At the r²SCAN level, Na2O2 (P-62m) shows an electronic permittivity by r2SCAN of 2.36. According to r²SCAN+rVV10, the thallium sulfide Tl₂S (P31m) has a shear modulus of 11 GPa and a Young's modulus of 28 GPa. According to r²SCAN, the magnesium aluminum sulfide MgAl₂S₄ (Pc) has a net magnetic moment of 0.00 μB per atom. According to r²SCAN, the radium osmium oxide RaOs₂O₆ (P3̄1m) has a density of 8.19 g/cm³, an energy above competing phases of -13 meV/atom and a cohesive energy of 5.50 eV/atom.